Computed values

Sr₂Cu₃O₅ (Cmmm), Co on the Cu site (site 1 of 2), substituted fraction x = 1/12; HSE; largest spin moment on one atom 2.546 μB
ScHf3Te8 (C2/m), sheet, 2 layers; DFT-LDA (remark: doubtful); work function 5.53 eV